InGaZnO4 [P2/m], vacancy of In next to a vacancy of O, Ga and Zn ordered in rows, charge 0, spin 1/2, on the In site with 6 O at a mean 2.19 Å and the O site with 3 In and 1 Zn at a mean 2.12 Å, about Cs symmetry, nucleus: In with 6 O at 2.09 to 2.26 Å, 2.22 Å from the atom with the most spin, mean of 2 alike by DD-PBE0 on HSE06 geometries (remark: the isotropic part lacks core polarization) → ¹¹⁵In isotropic hyperfine constant -78.0 MHz, axial hyperfine parameter b for indium-115 (with A∥ = a + 2b) -2.14 MHz
bixbyite In2O3 [Ia-3], cobalt substitutional on indium, charge +1, spin 1/2, on the In site with 6 O at a mean 2.18 Å, about S6 symmetry, nucleus: In with 6 O at 2.11 to 2.22 Å, 3.82 Å from the atom with the most spin, mean of 6 alike by DD-PBE0 on HSE06 geometries (remark: the isotropic part lacks core polarization) → ¹¹⁵In isotropic hyperfine constant 31.3 MHz, axial hyperfine parameter b for indium-115 (with A∥ = a + 2b) 0.71 MHz